DFT results

We ran r2SCAN on HSE06 geometries on Si at the Al position paired with Ti at the Al position in wurtzite AlN (charge 0, spin 1, about C1 symmetry, nucleus: Al with 4 N at 1.85 to 1.91 Å, 2.95 Å from the atom with the most spin) and found that its quadrupole coupling eQVzz/h of ²⁷Al is 1.33 MHz and its net spin on the atom (in its Voronoi cell) is 0.018 electrons.

When Si on Al's site next to Si on Al's site in alpha-Al2O3 [R-3c] (charge -1, spin 1/2, about C3 symmetry, nucleus: Al with 6 O at 1.84 to 2.03 Å, 3.16 Å from the atom with the most spin, mean of 3 alike) is calculated with r2SCAN on HSE06 geometries (remark: this charge is never the stable one), the quadrupole coupling eQVzz/h of ²⁷Al is 2.36 MHz and the net spin on the atom (in its Voronoi cell) is 0.003 electrons.